| Formula | Symmetry | System | Functional | Remark | Result |
|---|---|---|---|---|---|
| Cu4PtAl5 | P4/mmm, no. 123 | - | HSE06 hybrid DFT | - | density of states within about 0.2 eV of the Fermi energy 0.198 states/eV per atom |
| TaCo | Pm-3m | - | DFT-LDA | not the ground state | density of states within about 0.2 eV of the Fermi energy 1.452 states/eV per atom; avg. Fermi velocity vF 3.724 10⁵ m/s; max. atomic spin moment ms 0.000 μB |
| FeB2 | P63/mmc, no. 194 | - | r²SCAN+SOC | - | density of states within about 0.2 eV of the Fermi energy 0.417 states/eV per atom |
| Ta2HfC2Si | I4mm | on the lattice of Ta2NbC2Si | r2SCAN meta-GGA | - | density of states within about 0.2 eV of the Fermi energy 0.314 states/eV per atom |
| ZrTe2 | R-3m, no. 166 | at 4.5 GPa | SCAN+rVV10 | - | density of states within about 0.2 eV of the Fermi energy 0.294 states/eV per atom; avg. Fermi velocity vF 6.066 10⁵ m/s |
| Mg2YIr2 | I4/mmm, no. 139 | on the lattice of Mg2YFe2 | r2SCAN meta-GGA | - | density of states within about 0.2 eV of the Fermi energy 0.400 states/eV per atom |
| MgPtCu2 | P4/mmm | - | TM | - | density of states within about 0.2 eV of the Fermi energy 0.210 states/eV per atom; avg. Fermi velocity vF 8.508 10⁵ m/s |
| LiMoOsAl | F-43m, no. 216 | -1.2% biaxial strain in the (001) plane | r2SCAN meta-GGA | - | density of states within about 0.2 eV of the Fermi energy 0.099 states/eV per atom; E_strain 3.392 meV per atom; mean in-plane stress σ∥ (positive = tensile) -3.288 GPa |
| TiV4W | F-43m, no. 216 | - | r2SCAN meta-GGA | - | density of states within about 0.2 eV of the Fermi energy 1.577 states/eV per atom |
| NbW5Ta2 | I4/mmm | - | r²SCAN+SOC | - | density of states within about 0.2 eV of the Fermi energy 0.460 states/eV per atom |
| WRu3Co2 | P-6m2, no. 187 | - | HISS | - | density of states within about 0.2 eV of the Fermi energy 0.503 states/eV per atom; degree of spin polarisation around EF -19.10 %; max. atomic spin moment ms 2.438 μB |
| SrAuBi | P-6m2, no. 187 | - | DFT-LDA | - | density of states within about 0.2 eV of the Fermi energy 0.296 states/eV per atom; avg. Fermi velocity vF 3.910 10⁵ m/s |
| HfZrRu2Sb2 | P-4m2 | +1.2% uniaxial strain along [110] | optB88-vdW | - | density of states within about 0.2 eV of the Fermi energy 1.370 states/eV per atom; E_strain 1.319 meV per atom; axial stress under uniaxial loading (tensile positive) 1.617 GPa |
| CaAuSi | P-6m2, no. 187 | - | optPBE-vdW | - | density of states within about 0.2 eV of the Fermi energy 0.412 states/eV per atom; avg. Fermi velocity vF 6.311 10⁵ m/s |
| CrIr3 | Pm-3m | +3% uniaxial strain along [111] | HSE06 hybrid DFT | doubtful | density of states within about 0.2 eV of the Fermi energy 0.512 states/eV per atom; degree of spin polarisation around EF 39.11 %; max. atomic spin moment ms 2.965 μB |
| RuPb4P4 | P1 | - | GGA-PBEsol | - | density of states within about 0.2 eV of the Fermi energy 0.238 states/eV per atom |